With DFT (r2SCAN), we obtain for Li4BaCu3F12 (Im-3) a total magnetic moment per atom of 0.15 Bohr magnetons per atom.
Calculations on Sr2UP3 (#12) with r2SCAN+rVV10 yield a total magnetic moment per atom of 0.00 Bohr magnetons per atom.
With r2SCAN+U+rVV10, we obtain for KTl2VCl5 (#71) a total magnetic moment per atom of 0.00 Bohr magnetons per atom.
Calculations on Ti4CuC2S (P-6m2) with DFT (r2SCAN) yield a total magnetic moment per atom of 0.11 Bohr magnetons per atom.
Calculations on RaYbSi4N7 (#186) with DFT (r2SCAN) yield a total magnetic moment per atom of 0.00 Bohr magnetons per atom.
Calculations on K3PuO4(OH)2·2H2O (#14) with DFT (r2SCAN) yield a total magnetic moment per atom of 0.06 Bohr magnetons per atom.
Calculations on Rh2NiSi (#225) with DFT (r2SCAN) yield a total magnetic moment per atom of 0.00 Bohr magnetons per atom.
With r2SCAN+rVV10, we obtain for KTlPaBr6 (#163) a total magnetic moment per atom of 0.11 Bohr magnetons per atom.